{"compound": "HfAuAl", "space_group": "P63/mmc", "method": "PET-MAD-S 1.6 (machine-learned potential)", "remark": "without LO-TO splitting", "highest zone-center phonon [cm⁻¹]": 333}
{"compound": "Nb3Au2", "space_group": "I4/mmm", "system": "+3% uniaxial strain along [100]", "method": "r2SCAN+D3(BJ)", "density of states within about 0.2 eV of the Fermi level [states/eV per atom]": 0.637, "energy relative to the unstrained cell [meV/atom]": 6.317, "uniaxial stress, positive in tension [GPa]": 3.817}
{"compound": "Zn3S2Se", "space_group": "R3m", "system": "+3% biaxial strain in the (0001) plane", "method": "DSH", "calculated band gap [eV]": 3.20}
{"compound": "TaCu", "space_group": "Cmmm", "system": "on the lattice of TaAl", "method": "r²SCAN", "phonon-limited resistivity at 300 K [μΩ cm]": 23.5}
{"compound": "YZnSn2", "space_group": "P4/nmm", "method": "r²SCAN", "remark": "without LO-TO splitting", "highest zone-center phonon [cm⁻¹]": 181}
{"compound": "ScAlN2", "space_group": "Amm2", "method": "HSE", "calculated band gap [eV]": 1.68}
{"compound": "Li2SnBr6", "space_group": "R-3", "system": "at 4 GPa", "method": "HSE06+D3", "calculated band gap [eV]": 3.18}
{"compound": "Ge2TeSe4S2", "space_group": "C2", "system": "-3% uniaxial strain along [010], other dimensions held", "method": "DFT-LDA", "density of states within about 0.2 eV of the Fermi level [states/eV per atom]": 0.211, "energy relative to the unstrained cell [meV/atom]": 7.082, "uniaxial stress, positive in tension [GPa]": -3.446}